Calculated properties

Formula  Symmetry  System  Theory  Remark  Result  experiment
NaOH  Pbcm  neutral oxygen vacancy, 24-atom cell, μ_i = μ_i(pure element)  PBEsol+D3(BJ)  doubtful: it includes the strain energy of another functional's geometry  defect formation energy 3.97 eV  -
hafnium ruthenium bismuth arsenide Hf3Ru3BiAs2  P3  -  PBEsol  -  energy of formation -0.56 eV per atom  -
Al4GeO8  C2/m  -  LDA  -  calculated widest gap near the Fermi level 3.852 eV; calculated gap between filled and empty levels 3.852 eV  -
cadmium zinc sulfide CdZnS2  R3m  (11-20) facet, 7.9 Å thick film  LDA  -  ionization potential 6.19 eV  -
cobalt nickel silicide Co3NiSi8  Cmmm  neutral cobalt vacancy (site 1 of 2), supercell of 24 atoms  PBEsol  -  mean outward shift of the defect site's first shell of neighbours -0.032 Å; largest shift of a host atom 0.051 Å  -
4H-SiC  P63mc  (10-10) surface, 8.0 Å film, hydrogen-capped  LDA  doubtful: it includes the strain energy of another functional's geometry  surface energy relative to the bulk and H2 molecules -0.306 J/m²  -
barium silicide BaSi  Cmcm  -  PBEsol  doubtful  mean Fermi velocity 2.800 10⁵ m/s  -
indium gallium arsenide In2GaAs3  I-4m2  neutral gallium vacancy, supercell of 30 atoms  PBEsol  -  mean outward shift of the defect site's first shell of neighbours -0.262 Å; largest shift of a host atom 0.275 Å  -
hcp Cu(10-11) surface  P63/mmc  5.9 Å thick film  PBEsol+D3(BJ)  -  density of states within about 0.2 eV of the Fermi level 0.359 states/eV per atom  -
α-W  -  neutral interstitial hydrogen atom, 32-atom cell, μ_i = μ_i(pure element)  PET-OMAD-S (machine-learned potential)  -  defect formation energy 0.79 eV  -
Co3Ni2 intermetallic  C2/m  (001) facet, 11.6 Å thick film  PBEsol  -  density of states within about 0.2 eV of the Fermi level 1.175 states/eV per atom; spin polarisation near the Fermi level -71.49 %; largest spin moment on one atom 1.851 μB  -
SnSiO4  Cmmm  -  HSE06  -  calculated band gap 3.62 eV  -
PdNi intermetallic  C2/m  -  LDA  -  density of states within about 0.2 eV of the Fermi level 1.605 states/eV per atom; mean Fermi velocity 2.304 10⁵ m/s; spin polarisation near the Fermi level -76.63 %; largest spin moment on one atom 0.776 μB  -
Al2AsSb  R3m  neutral antisite arsenic on the antimony sublattice, 28-atom cell, μ_i = μ_i(pure element)  WC  doubtful: it includes the strain energy of another functional's geometry  defect formation energy -0.56 eV  -
wurtzite CdTe  P63mc  (11-20) surface, 9.3 Å film  HSE06@PBE  -  electron affinity 3.66 eV  CdTe (zinc blende, F-43m): electron affinity = 4.3 eV
platinum nickel silicide Pt3NiSi4  P21/m  (010) facet, 3.5 Å thick film  r²SCAN  -  mean distance to the nearest neighbour 2.289 Å; distance between the film's outermost nuclei 2.713 Å; shortest distance between two atoms 2.262 Å  -
Pd3Zn  P63/mmc  (0001) surface, 4.5 Å film  PBEsol  -  work function 5.05 eV  -
HfTaRe intermetallic  Imma  -  TPSS  -  density of states within about 0.4 eV of the Fermi level 0.482 states/eV per atom  -
cadmium manganese zinc telluride CdMnZnTe3  Imm2  -  PBEsol  -  net moment 0.83 μB per atom  -
hafnium zirconium nitride HfZr2N3  I4/mmm  (001) facet, 6.9 Å thick film  PBE  -  surface energy 1.42 J/m²  -
Ti2SiGe(100) surface  Pmn21  3.7 Å thick film  LDA  -  density of states within about 0.2 eV of the Fermi level 0.985 states/eV per atom  -
InGaNSb  R3m  -  PBEsol  doubtful  mean Fermi velocity 4.490 10⁵ m/s  -
BiSbSeTe2  -  two-dimensional crystal  PBE0@PBE  -  calculated widest gap near the Fermi level 1.673 eV; calculated gap between filled and empty levels 1.673 eV  -
InGaSSe  R3m  -  PBE0@PBE  -  calculated smallest direct gap 1.672 eV  -